HSE run on CaPt3ZnAl (P2/m) finished: Debye temperature from elastic wave velocities = 279.4 K
r2SCAN+D3(BJ) run on YCd2AsO6 (R3, rhombohedral) finished: lowest optical phonon frequency at Γ (imaginary shown as negative) = 76.61 cm-1, average ε_∞ = 4.306, long-wavelength index of refraction (isotropic average) = 2.075, refractive index difference n_e − n_o = -0.055